Computed values

reaction MoH2Cp2* + H* → MoH2(Cp)* + CpH* on Mo(110) by harmonic transition-state theory on rev-vdW-DF2 (remark: this method missed its lab check on barriers; the saddle is only one stage's, and another may be higher; DFT didn't follow the whole path) → 300 °C reverse rate constant per site at unit coverages, log10(k/s⁻¹) 2.0